Computed values

Pt2Si2S3O3 (space group Cm) was studied in r2SCAN+rVV10 (remark: doubtful: the cell and its end members may not have kept one structure), where its mixing enthalpy with respect to C2/m PtSiS3 and C2/m PtSiO3 equals 7.208 meV atom⁻¹.
Pt2Si2SO5 (space group Cm) was studied in DFT-HSE06 (remark: doubtful: it includes the strain energy of another functional's geometry), where its mixing enthalpy with respect to C2/m PtSiS3 and C2/m PtSiO3 equals 144.8 meV atom⁻¹.